Calculated properties

PET-OMat-S (machine-learned potential) gives the Cu-Ru-Nb compound CuRuNb₂ in P4/mmm a single-crystal elastic constant C11 of 175.8 GPa, a single-crystal elastic constant C12 of 222.8 GPa, a single-crystal elastic constant C13 of 184.2 GPa, a single-crystal elastic constant C33 of 199.9 GPa and a single-crystal elastic constant C44 of 60.88 GPa.